orthorhombic Rb3NaTe2 (Ibam)
functional: r²SCAN+rVV10
energy of formation: -1.2 eV/atom

monoclinic PtGeS3 (C2/m)
functional: r²SCAN+rVV10
energy of formation: -0.4 eV/atom

rhombohedral Mg2BiN (R-3m)
functional: r²SCAN
energy of formation: -0.6 eV/atom

pyrochlore Eu2Ru2O7
functional: r²SCAN
energy of formation: -2.2 eV/atom

orthorhombic Mg2HF3 (Amm2)
functional: r²SCAN
energy of formation: -2.9 eV/atom

orthorhombic CrCoAs2 (Pmn21)
functional: r²SCAN
energy of formation: -0.3 eV/atom

monoclinic K3Y2PuS6 (C2/m)
functional: r²SCAN+rVV10
energy of formation: -2.1 eV/atom

tetragonal La4YP5 (I4/m)
functional: r²SCAN+rVV10
energy of formation: -1.8 eV/atom

C14H18F2N6O6 (P-1)
functional: r²SCAN+rVV10
energy of formation: -0.5 eV/atom

MgTi2Ta (P4/mmm)
functional: r²SCAN
energy of formation: 0.1 eV/atom

hexagonal GaVO3 (P63/mmc)
functional: r²SCAN+U
energy of formation: -2.3 eV/atom

C26H39Cl2N2O4Sc (C2)
functional: r²SCAN+rVV10
energy of formation: -0.3 eV/atom

trigonal CsTlUCl6 (P-31c)
functional: r²SCAN+U
energy of formation: -2.0 eV/atom

orthorhombic Ti3CSe (Cmcm)
functional: r²SCAN
energy of formation: -1.0 eV/atom

TlH2I (Pmmn)
functional: r²SCAN+rVV10
energy of formation: -0.3 eV/atom

trigonal Eu2TeI2 (P-3m1)
functional: r²SCAN+rVV10
energy of formation: -1.9 eV/atom

orthorhombic V12Co3Ni (Pmmm)
functional: r²SCAN
energy of formation: -0.2 eV/atom

orthorhombic ScZnAl2 (Ama2)
functional: r²SCAN
energy of formation: -0.4 eV/atom

orthorhombic ScHf2P3 (Pnma)
functional: r²SCAN
energy of formation: -1.5 eV/atom

tetragonal PmBiO2Br2 (P4mm)
functional: r²SCAN+rVV10
energy of formation: -2.3 eV/atom

tetragonal Pd8As (I4/mmm)
functional: r²SCAN
energy of formation: -0.1 eV/atom

tetragonal Sr3CaCl4F4 (P4mm)
functional: r²SCAN
energy of formation: -3.6 eV/atom

orthorhombic Ti2Rh5P (Pbam)
functional: r²SCAN
energy of formation: -0.9 eV/atom

C15H11BrO (P-1)
functional: r²SCAN+rVV10
energy of formation: 0.0 eV/atom

monoclinic K2CdZn2Te4 (C2/m)
functional: r²SCAN+rVV10
energy of formation: -0.8 eV/atom

orthorhombic Pb8O3(B2O5)(BO3)2 (Aea2)
functional: r²SCAN
energy of formation: -1.8 eV/atom

Ca2Pd4AuAs3 (P-4m2)
functional: r²SCAN
energy of formation: -0.7 eV/atom

tetragonal Tl2AgF6 (P42/mnm)
functional: r²SCAN
energy of formation: -1.8 eV/atom

CrMn2B6 (Immm)
functional: r²SCAN
energy of formation: -0.2 eV/atom

tetragonal Sr5Si3H (I4/mcm)
functional: r²SCAN
energy of formation: -0.5 eV/atom

tetragonal Ca2LaBiN (P4/mmm)
functional: r²SCAN+rVV10
energy of formation: -1.2 eV/atom

monoclinic K2Ga2Se3 (C2/m)
functional: r²SCAN+rVV10
energy of formation: -1.1 eV/atom